First-principles data

LuTiO₃Br [C2/m] was studied in HSE06, where its calculated energy band gap equals 4.23 eV.